Task: estimate the PET-OMAD-S (machine-learned potential) result for the (101) surface of PdPb2 [I4/mcm] (4.4 Å film).
Answer: surface energy 0.56 J/m2

Task: estimate the PBE+D3 result for the O$_{2}$Sn(010) surface [Pbca] (thickness t = 9.7 Å) (remark: doubtful: it includes the strain energy of another functional's geometry).
Answer: surface energy 1.54 J/m2

Task: estimate the PET-OMat-S (machine-learned potential) result for the ordered In$_{0.2}$Al$_{0.8}$P(11-20) surface [R3m] (thickness t = 5.9 Å).
Answer: surface energy 0.83 J/m2

Task: estimate the DFT-PBEsol result for the B1 NZr(110) surface (thickness t = 9.7 Å).
Answer: surface energy 2.85 J/m2

Q: What does r2SCAN+rVV10 give for the ordered In$_{0.5}$Al$_{0.5}$P(11-20) surface [R3m] (thickness t = 4.0 Å) (remark: doubtful: it includes the strain energy of another functional's geometry)?
A: The surface energy is 0.77 J/m2.

Q: What does rev-vdW-DF2 give for the orthorhombic PdSn(100) surface (thickness t = 9.1 Å) (remark: doubtful: it includes the strain energy of another functional's geometry)?
A: The surface energy is 1.28 J/m2.

Task: estimate the DFT-PBEsol result for the rutile O$_{2}$Ti(100) surface (thickness t = 6.9 Å).
Answer: surface energy 0.94 J/m2
Experiment gives O2Ti (rutile, P42/mnm) a mean surface energy of 2.2 J/m² (surface enthalpy).

Q: What does AM05 give for the ZB AsGa(110) surface (thickness t = 22.0 Å)?
A: The surface energy is 0.66 J/m2.
In experiments on it, the surface energy is 0.86 J/m² (zinc-blende, (110) face).